r2SCAN meta-GGA gives Ti4VN [Cmc2_1, no. 36] a nearest neighbours (Ti–N) of 2.00 Å and a nearest neighbours (Ti–V) of 2.64 Å.

r2SCAN meta-GGA predicts that PtSi2 [C2/m] has a nearest neighbours (Si–Si) of 2.33 Å and a nearest neighbours (Pt–Si) of 2.42 Å.

r2SCAN meta-GGA gives TiAgAl2 [P4/mmm, no. 123] a nearest neighbours (Ti–Al) of 2.80 Å and a nearest neighbours (Ag–Al) of 2.82 Å.

r2SCAN+U gives RbCeSi2O6 [C2/c, no. 15] a nearest neighbours (Si–O) of 1.60 Å, a nearest neighbours (Ce–O) of 2.31 Å and a nearest neighbours (Rb–O) of 2.85 Å.

r2SCAN+U gives Y2MgMnO6 [C2/m, no. 12] a nearest neighbours (Mn–O) of 1.88 Å, a nearest neighbours (Mg–O) of 2.00 Å and a nearest neighbours (Y–O) of 2.22 Å.

r2SCAN meta-GGA predicts that Cm2AuP2O [C2/m, no. 12] has a nearest neighbours (P–P) of 2.21 Å, a nearest neighbours (Cm–O) of 2.33 Å and a nearest neighbours (Au–P) of 2.41 Å.

r2SCAN meta-GGA predicts that Ca2VPt3Si4 [P-4m2] has a nearest neighbours (Pt–Si) of 2.43 Å, a nearest neighbours (V–Si) of 2.49 Å and a nearest neighbours (Ca–Si) of 3.17 Å.

r2SCAN+U+rVV10 gives orthorhombic CuGeO3 [Pmma] a nearest neighbours (Ge–O) of 1.74 Å and a nearest neighbours (Cu–O) of 1.94 Å.